Calculated properties

Within r²SCAN, amorphous Fe72Co17P11 (remark: a learned potential made the glass) is found to have a density of 7.521 g/cm³, a mean coordination of 12.5, a mean bond length of 2.568 Å and a formation energy of -0.0286 eV/atom.

amorphous silicon barium aluminum oxynitride (Ba/(Si+Ba+Al) = 0.25, Al/(Si+Ba+Al) = 0.05, N/(N+O) = 0.65) was studied in r²SCAN+rVV10 (remark: a learned potential made the glass), where its density equals 3.702 g/cm³, its Young's modulus equals 102 GPa, its mean coordination of the cations equals 4.81, its mean bond length equals 2.170 Å and its formation energy equals -1.82 eV/atom.